DFT results

According to HSE06 hybrid DFT, the complex formed by a sodium-on-zinc substitution and a sodium-on-zinc substitution in wurtzite zinc(II) oxide (charge -1, spin 1/2, about Cs symmetry, nucleus: Zn with 4 O at 1.93 to 2.00 Å, 4.59 Å from the atom with the most spin, mean of 2 alike) (remark: the isotropic part lacks core polarization) has a ⁶⁷Zn isotropic hyperfine interaction A_iso of -1.25 MHz and a b(⁶⁷Zn) (hyperfine convention A∥ = a + 2b) of 0.17 MHz.